compound & symmetry & system & method & remark & specific surface energy [J/m^2] \\
\hline
V₂TaN(001) & C2/m & 5.6-Å-thick slab & r²SCAN & doubtful & 3.46 \\
Sn₂Au₂CuAg(110) & Cmme & 10.6-Å-thick slab & GGA-PBEsol & - & 0.74 \\
NbTi₂Mg(110) & P4/mmm & 9.3-Å-thick slab & r²SCAN & - & 1.79 \\
RhCa₃Sr(001) & P1̄ & 7.0-Å-thick slab & MACE-MPA-0 (machine-learned potential) & - & 0.37 \\
VIn₂O₅(001) & Cmcm & 5.1-Å-thick slab & r²SCAN & - & 1.30 \\
Ba2TaS2Se2 & I4/mmm & (100) surface, 11.9 Å film & rev-vdW-DF2 & doubtful: it includes the strain energy of another functional's geometry & 0.69 \\
RhPd4 & R-3m & (10-11) surface, 7.1 Å film & r²SCAN & - & 1.86 \\
Mo₄Ta₅Hf(101) & P4/mmm & 12.6-Å-thick slab & HISS & doubtful: it includes the strain energy of another functional's geometry & 3.10 \\
MoYN₃(100) & Ama2 & 5.6-Å-thick slab & HSE06 & - & 1.39 \\
Al₃Ga₂Zr(001) & C2/c & 3.9-Å-thick slab & GGA-PBEsol & - & 1.17 \\
Au₂Sc₂Mg(100) & P4/mbm & 7.6-Å-thick slab & HSE06 & doubtful: it includes the strain energy of another functional's geometry & 1.51 \\
aluminum niobate(010) & C2/c & 10.1-Å-thick slab & HSE06 & - & 1.52 \\
In₂ZnPdPt₂Hf₃(010) & Amm2 & 19.3-Å-thick slab & SevenNet-l3i5 (machine-learned potential) & - & 1.05 \\
AgAl8 & I4/mmm & (110) surface, 12.1 Å film & PET-OMAD-S (machine-learned potential) & - & 1.03 \\
Sr₈N₄O(001) & F4̄3m & 10.8-Å-thick slab & mBEEF & doubtful: it includes the strain energy of another functional's geometry & 0.44 \\
Ga₂InLa₄(101̄1) & R3̄m & 8.9-Å-thick slab & r²SCAN & - & 0.83 \\